## Ba3Cu2AgO6 [C2/m]
r²SCAN results
D(E) averaged from about 0.4 eV below to about 0.4 eV above EF: 0.180 states/eV per atom
highest Gamma-point phonon wavenumber of the calculated cell: 473.1 cm^-1
formation energy referenced to the P4/mmm phases of BaCuO2 and BaAgO2: -13.55 meV/atom

## NaLaVO4 [P4/nmm], -0.75% uniaxial strain along [001]
optB88-vdW results
remark: not the ground state
D(E) averaged from about 0.4 eV below to about 0.4 eV above EF: 0.405 states/eV per atom
spin polarization near EF: 72.41 %
highest spin magnetic moment among all atomic sites: 0.826 μB

## Mg2Y2LuIn [P-3m1]
HSE results
D(E) averaged from about 0.4 eV below to about 0.4 eV above EF: 0.567 states/eV per atom
highest Gamma-point phonon wavenumber of the calculated cell: 240.1 cm^-1
formation energy referenced to the P-3m1 phases of Mg2Y3In and Mg2Lu3In: -7.435 meV/atom

## CaCdGa3 [F222]
HISS results
D(E) averaged from about 0.4 eV below to about 0.4 eV above EF: 0.184 states/eV per atom